First-principles data

YBr (space group P4/nmm)
functional: r²SCAN+rVV10
volumetric mass density: 4.93 g/cm^3
E_hull (compound itself excluded from the hull): 87 meV atom⁻¹
energy of cohesion: 4.30 eV atom⁻¹